Calculated properties

We ran LDA on Ca2LaS3 (P-3m1) and found that its volume is 22.3 Å³/atom.
We ran GGA-PBEsol on Hf2AuAg3 (P4mm, #99) and found that its volume is 17.9 Å³/atom.